DFT results

Within DD-r2SCANH, trigonal CaLi$_{2}$O$_{2}$ [P-3m1, No. 164] is found to have a DD-r2SCANH minimum direct gap minus fundamental gap of 0.44 eV.
The (0001) surface of rhombohedral Al$_{2}$Be$_{3}$Co [R-3m, No. 166] was studied in RPBE, where its adsorption energy of intact H$_{2}$O (RPBE) equals -0.33 eV.
Within PBE, Ba2Ca9Sb6 [P-31m] is found to have a volumetric mass density of 3.80 g/cm^3, an energy above the convex hull of competing phases of 71 meV per atom, a crystal binding energy relative to isolated atoms of 3.08 eV atom⁻¹ and a DOS at the Fermi level of 0.23 per eV per atom.
monoclinic B$_{4}$O$_{5}$Cl$_{2}$ [C2, No. 5] was studied in r2SCAN+rVV10, where its volumetric mass density equals 1.72 g/cm^3, its energy above the convex hull of competing phases equals 54 meV per atom and its crystal binding energy relative to isolated atoms equals 6.01 eV atom⁻¹.
Within r2SCAN, tetragonal AgNaCs$_{2}$H$_{4}$ [I-4, No. 82] is found to have a mean atomic volume of 21 Å³/atom.
Ti6Sn5 [P63/mmc] was studied in PBEsol, where its volumetric mass density equals 7.09 g/cm^3 and its DOS at the Fermi level equals 1.01 per eV per atom.
Within r2SCAN, D019 Fe3Sn [P63/mmc] is found to have a volumetric mass density of 8.38 g/cm^3, an energy above the convex hull of competing phases of 64 meV per atom, a crystal binding energy relative to isolated atoms of 4.25 eV atom⁻¹ and a DOS at the Fermi level of 0.56 per eV per atom.
Si_(1−x)Ge_x (x = 25%) doped with 10^20.02 cm⁻³ Ga and grown at 900 °C was studied in r2SCAN, where its log10 of the free hole concentration p in cm⁻³ equals 20.02, its log10 of the solubility limit in cm⁻³ equals 20.44 and its dopant chemical potential relative to saturation equals -0.209 eV.
Within r2SCAN, LaThN2 [R-3m] is found to have a magnetic moment of 0.0 μB/atom.
Sn$_{2}$La$_{2}$O$_{7}$ pyrochlore was studied in LDA, where its mean atomic volume equals 14 Å³/atom.
La2PtAu [Fm-3m] was studied in r2SCAN+rVV10, where its magnetic moment equals 0.0 μB/atom.
monoclinic CoYSb$_{2}$ [C2/c, No. 15] (spin polarization neglected) was studied in r2SCAN, where its ΔE$_{f}$ equals -0.5 eV atom⁻¹.